First-principles data

VAu2 on diamond(111) by r²SCAN with HSE06 band edges (remark: this method failed its lab check) -> electron barrier 3.72 eV, hole barrier 1.57 eV